First-principles data

## HfO2 in the tetragonal P42/nmc structure with Lu replacing 6.25% of the cations, charge-balanced by vacancies on 1.56% of the O sites, epitaxially strained to the (111) plane of the polar phase at 0% biaxial strain, in its own lowest-energy orientation, single Hf30Lu2O63 SQS
r²SCAN+rVV10 results
effective coordination number of Lu: 7.4
mean bond length of Lu: 2.279 Å
effective coordination number of Hf: 6.6
mean bond length of Hf: 2.132 Å
effective coordination number of O: 3.4
mean bond length of O: 2.139 Å